| Crystal | Symmetry | Theory | Result |
|---|---|---|---|
| titanium sulfide (TiS3) | P21/m | r2SCAN+rVV10 shifted to the HSE06 gap | RI (long-wavelength limit) 3.11; ε_∞ 9.67; n(589 nm) 3.15; static electronic birefringence 0.439; birefringence at 589 nm 0.924; direct absorption edge (α = 1 μm⁻¹) 1.63 eV |
| Hf-Ti-Rh compound HfTi3Rh2 | P4mm | r²SCAN | imaginary part of the interband dielectric function at 3 eV 15; imaginary part of the interband dielectric function at 5 eV 11 |